DFT results

initially bare TiN(100) surface with N replaced by 3 Cl (2.8 per nm²), recoil ejection of Cl from the surface, Cl atom 1.02 Å below the topmost atom, with 3 Cl-Ti bonds to the surface, 5.088 eV recoil along the outward surface normal, 0.71 nm² cell, 0 K, single trajectory by r²SCAN molecular dynamics (remark: the fragment may still share charge with the slab where its flight was stopped) => greatest force pulling the Cl back 1.98 eV/Å, rise of the Cl at the greatest force 0.78 Å, angle of its flight from the normal (as the Cl comes clear) 15 degrees, kinetic energy of its lateral motion (as the Cl comes clear) 0.07 eV, kinetic energy of the slab (as the Cl comes clear) 0.14 eV, largest displacement in the slab (as the Cl comes clear) 0.18 Å